Computed values

Calculations on Be2ZnCd3SSe5 (space group P3m1) with PBE yield a bulk modulus of 53 GPa. With PBE, we obtain for In5P4As (space group R3m) (-1.5% equibiaxial strain in (0001)) (remark: doubtful: the gap is so narrow that the bands may be crossed or inverted) a calculated band gap of 0.13 eV. With PBEsol, we obtain for GeSi5N8 (space group I-4) (+1% equibiaxial strain in (110)) a volume of 10.0 Å³ per atom. Calculations on Re2O4Cl5 (space group P1) (+1.5% biaxial strain in the (001) plane, other dimensions held) with rev-vdW-DF2 (remark: doubtful) yield a hole mass (harmonic mean over directions) of 6.609 m_e.